First-principles data

ordered In0.375Ga0.625Se0.75S0.25 in Pm, Zn_Ga center (site 4 of 5), 1 in 10 / HSE06+D3(BJ) / calculated widest gap near the Fermi level: 1.321 eV / calculated gap between filled and empty levels: 0.000 eV
LiAuP2 in Cc, Zn_Au center, 1 in 10 / DFT-HSE06 / calculated widest gap near the Fermi level: 0.574 eV / calculated gap between filled and empty levels: 0.000 eV
ZrTi2SiO8 in Cmmm / r²SCAN0 / calculated widest gap near the Fermi level: 4.500 eV / calculated gap between filled and empty levels: 4.500 eV
ordered In0.5Al0.5P in Aem2, Cd_In center (site 1 of 2), 1 in 8 / MGGAC / calculated widest gap near the Fermi level: 2.078 eV / calculated gap between filled and empty levels: 0.000 eV; vs expt.: In0.5Al0.5P (alloy, F-43m): smallest direct gap = 2.61 eV (film, 6e+17 carriers per cm³, p-type cladding layer in laser structure, photoreflectance)